Calculated properties

BAs (F-43m, no. 216), B-site Cd in the core of the 30° B-core Shockley partial, Burgers vector 1/6⟨112⟩, line along ⟨110⟩, glide plane (111), core structure: glide set, with its core atoms paired along the line, one defect per 13.5 Å of line by HSE06 on r2SCAN geometries (remark: not checked against measurements) → lowest-formation-energy charge state in the dislocation core, E_F at midgap -1 e, lowest-formation-energy charge state in the bulk crystal, E_F at midgap -1 e, (0/-1) transition level above the bulk valence band maximum for the defect in bulk material 0.25 eV